{"compound": "trirutile Li2GeF6(100) slab", "system": "9.2 Å film", "method": "HISS", "calculated minimum direct energy gap [eV]": 6.846}
{"compound": "α-Zn3P2", "space_group": "P42/nmc", "system": "Mo substituting for Zn (site 3 of 3), 1 in 24", "method": "r²SCAN", "unit-cell parameter a [Å]": 8.025, "c lattice constant [Å]": 11.31, "⟨d⟩ from the doped site to its 3 NNs [Å]": 2.386, "change in average atomic volume [%]": -0.407}
{"compound": "VRbBr3", "system": "(10-10)-cut slab, about 13 Å thick, with Cs for the outermost Rb", "method": "BEEF-vdW", "valence band maximum below the vacuum level [eV]": 2.95}
{"compound": "CuCs2Fr2Br3", "space_group": "Cmmm, #65", "method": "r²SCAN", "bulk modulus K [GPa]": 10}
{"compound": "Al5CuRu4", "system": "(110)-cut slab, about 9 Å thick ({310} on the underlying cubic axes)", "method": "PBEsol", "calculated energy band gap [eV]": 0.00}
{"compound": "MnGeSe4", "space_group": "P2/m, #10", "system": "two-dimensional (2D) nanosheet, 2 layers", "method": "rVV10", "electronic density of states near the Fermi level (within about 0.2 eV) [states/eV per atom]": 0.320, "spin polarization near the Fermi level [%]": -13.60, "largest on-site spin moment [μ_B]": 2.770}
{"compound": "ZrAgAl", "space_group": "P63/mmc", "system": "(11-20) surface, 6.8 Å film", "method": "r²SCAN", "nearest-neighbor distance averaged over all atoms [Å]": 2.760, "film thickness measured between the outermost atomic centers [Å]": 4.751, "minimum interatomic distance [Å]": 2.644}
{"compound": "pyrite-type RuS2(110) slab", "space_group": "Pa-3, #205", "system": "5.9 Å film", "method": "PBEsol", "workfunction [eV]": 4.83}